[optB88-vdW//rev-vdW-DF2] reaction 1/3 [CuI]3(g) + 1/2 H2(g) → Cu(s) + HI(g) (remark: this method missed its lab check, putting depositions too far uphill): reaction energy (electronic) = 0.17 eV, Gibbs free energy of reaction at 200 °C and 1 bar partial pressure of each gas = 0.08 eV, Gibbs free energy of reaction at 300 °C and 1 bar partial pressure of each gas = 0.07 eV, Gibbs free energy of reaction at 400 °C and 1 bar partial pressure of each gas = 0.06 eV
[HSE06 ΔSCF on r²SCAN+rVV10 geometries] clean Ge(100)-p(2×2) with buckled dimers, C atom (bonded to 3 H and C; 3.1 Å above the adsorbate-free surface's top heavy atom) of intact adsorbed AlEt3, coverage 0.78 per nm² (remark: not checked against measurements; at best metastable, as a reacted form is lower): C 1s CLS (zero at C attached to 3 H and C in gas-phase AlEt3) = -1.54 eV
[G0W0@ωB97X-D3(BJ)//ωB97X-D3(BJ)] gaseous TaF5(py), name: pentafluoro(pyridine)tantalum (remark: not checked against measurements): negative of the energy of occupied level 1 relative to vacuum, counted from the highest, degenerate levels grouped = 10.8 eV, negative of the energy of occupied level 2 relative to vacuum, counted from the highest, degenerate levels grouped = 11.7 eV, negative of the energy of occupied level 3 relative to vacuum, counted from the highest, degenerate levels grouped = 12.5 eV, negative of the energy of occupied level 4 relative to vacuum, counted from the highest, degenerate levels grouped = 13.8 eV, negative of the energy of occupied level 5 relative to vacuum, counted from the highest, degenerate levels grouped = 14.1 eV, negative of the energy of occupied level 6 relative to vacuum, counted from the highest, degenerate levels grouped = 14.4 eV
[r²SCAN+rVV10//rev-vdW-DF2] CH3OH(ads) → CH3(ads) + OH(ads) on Ru(10-15) at a 1,3-cyclohexadiene precoverage of 1.2 nm⁻², 1.69 nm² cell, chd: 1,3-cyclohexadiene (remark: the same calculation in rev-vdW-DF2 missed its lab check on clean surfaces' barriers; the clean surface was searched harder than the layer; the clean surface's cell may differ in width): transition-state destabilization relative to the clean surface, both energies referenced to the gas (positive = less stable) = 0.55 eV
[PBEsol] 2 Sc_Mg + 2 N_O in 16-formula-unit rock-salt MgO, lowest arrangement found, stress-free, space group Fmmm (remark: not checked against measurements): lowest zone-centre optical mode frequency (32-atom cell, LO–TO splitting neglected) = 215 1/cm, maximum optical phonon frequency at Γ (32-atom cell, LO–TO splitting neglected) = 670 1/cm
[r²SCAN+rVV10] bare Mo(110), band of the skeletal bend at C bonded to O and W (mixed with the skeletal bend at W bonded to five C and four Mo; skeletal bend at C bonded to three Mo, O and W; 3 modes per cell) at the reacting site after the step W(CO)6 → W(CO)5* + CO*, 1.1 nm² cell (remark: such values missed their lab check in r2SCAN+rVV10; the product may have lower forms): lowest harmonic frequency in the band = 484 1/cm, max. harmonic freq. in the band = 516 1/cm
[r2SCAN] BAs in #216, in compression along [100], other stresses relaxed: [010] lateral strain at a longitudinal compressive strain of 24% = 9.1 %, [010] lateral strain at a longitudinal compressive strain of 26% = 10.3 %, [010] lateral strain at a longitudinal compressive strain of 28% = 11.5 %, [010] lateral strain at a longitudinal compressive strain of 30% = 12.7 %
[PBEsol ΔSCF on r²SCAN+rVV10 geometries] pristine Al(111), F atom (bonded to Al of the surface; one of 2 alike) of reacted XeF2 (split into Xe (with no bond to the surface) and 2 × F (on Al)), coverage 0.91 per nm² (remark: its lab check passed, but had no case like this; other products may be lower): F 1s binding energy (referenced to the Fermi level, calibrated to one measured line) = 683.91 eV
[DD-RSH-CAM] zinc-blende GaAs in F-43m, Pt on Ga's site (remark: unreliable, as a larger cell changes the relaxation energy greatly): lattice relaxation energy for electron capture by the 0 charge state = 0.18 eV
[rev-vdW-DF2] isolated nitrogen adatom on the clean (0001) face of alpha-phase Al2O3 (remark: not checked against measurements): adatom adsorption energy, E_ads = E(slab+atom) − E(slab) − E(atom) = -1.295 eV
[PBEsol ΔSCF on r²SCAN geometries] TaN(001)/a-SiO2/TaN(001) (+4.0 O/nm²), Si atom (bonded to 3 O at 1.63 to 1.65 Å and 1 N at 1.69 Å; bonded to the added N; 2.9 Å into the amorphous SiO2 from the electrode's outer plane) at interstitial N (2.0 Å into the amorphous SiO2 from the electrode's outer plane) in a stack (remark: atoms' shifts narrowly missed their lab check; one small model of the interface; atoms move off their sites; the shift's zero is unsure by a few tenths of an eV; the frozen core made Si's shifts 12% too large in test molecules): ΔEB(Si 2p) relative to the mean EB 3 to 5.5 Å from the metal in amorphous SiO2 without the defect = -1.48 eV, initial-state part of the Si 2p XPS chemical shift, measured from the mean line position 3–5.5 Å away from the metal in amorphous SiO2 with the defect absent = -0.66 eV, final-state binding-energy shift ΔE_final of Si 2p w.r.t. the site average in pristine a-SiO2 at a distance of 3 to 5.5 Å from the metal = -0.82 eV
[LAK on r²SCAN geometries] amorphous Ga2O3, O atom (bonded to 3 Ga; 3.56 Å from the defect) at interstitial H (charge +1; as a hydroxyl; nearest metals Ga at 2.4 Å, Ga at 2.4 Å, Ga at 2.6 Å, Ga at 2.7 Å and Ga at 3.4 Å) (remark: such values missed their lab check; a learned potential made the glass): C_Q(¹⁷O) = -5.03 MHz